r2SCAN+D3(BJ) gives a neutral Si-on-Bi antisite in Sc5Si2Bi (Fmmm) (32-atom cell, from the pure elements) a ΔE_f of 0.1 eV.
hybrid DFT (HSE06) predicts that a neutral W vacancy (site 1 of 3) in W3MoC2 (No. 10) (relative to the pure elements, supercell of 36 atoms) (remark: doubtful: it includes the strain energy of another functional's geometry) has a ΔE_f of 2.4 eV.
AM05 gives a neutral W vacancy (site 2 of 2) in zirconium tungstate (No. 31) (relative to the pure elements, supercell of 44 atoms) (remark: doubtful: it includes the strain energy of another functional's geometry) a ΔE_f of 12.7 eV.
DFT (r2SCAN) gives a neutral Sn vacancy in CsKZnSn (No. 11) (relative to the pure elements, supercell of 32 atoms) a ΔE_f of 2.2 eV.